r2SCAN run on La₂Cu₃AlGe₄ in P4̄m2, no. 115 finished: ε″ (interband, 3 eV) = 18, ε″ (interband, 5 eV) = 9.8
r2SCAN run on Y₂OsB₆ in Pbam, no. 55 finished: ε″ (interband, 0.5 eV) = 14, ε″ (interband, 0.75 eV) = 9.4, ε″ (interband, 1 eV) = 11, ε″ (interband, 1.25 eV) = 10, ε″ (interband, 1.5 eV) = 12, ε″ (interband, 2 eV) = 14
r2SCAN run on Mg₂NiPd in Fm3̄m, no. 225 finished: ε″ (interband, 0.5 eV) = 31, ε″ (interband, 0.75 eV) = 22, ε″ (interband, 1 eV) = 19, ε″ (interband, 1.25 eV) = 17, ε″ (interband, 1.5 eV) = 14, ε″ (interband, 2 eV) = 14
r2SCAN run on Zr₃NiIrAuAl₃ in P6̄, no. 174 finished: ε″ (interband, 0.5 eV) = 21, ε″ (interband, 0.75 eV) = 31, ε″ (interband, 1 eV) = 38, ε″ (interband, 1.25 eV) = 36, ε″ (interband, 1.5 eV) = 31, ε″ (interband, 2 eV) = 24
r2SCAN run on TiTaMo in C2/m, no. 12 finished: ε″ (interband, 0.5 eV) = 115, ε″ (interband, 0.75 eV) = 78, ε″ (interband, 1 eV) = 51, ε″ (interband, 1.25 eV) = 37, ε″ (interband, 1.5 eV) = 29, ε″ (interband, 2 eV) = 23
r2SCAN run on Sc₂Pd₃Au₃ in R32, no. 155 finished: ε″ (interband, 3 eV) = 15, ε″ (interband, 5 eV) = 8.5
r2SCAN run on Ag₃GeI₂F₆ in C2/m, no. 12 finished: ε″ (interband, 3 eV) = 0.14, ε″ (interband, 5 eV) = 2.7
r2SCAN run on ZrNi₂Ga₂ in P4/nmm, no. 129 finished: ε″ (interband, 0.5 eV) = 93, ε″ (interband, 0.75 eV) = 55, ε″ (interband, 1 eV) = 32, ε″ (interband, 1.25 eV) = 23, ε″ (interband, 1.5 eV) = 17, ε″ (interband, 2 eV) = 15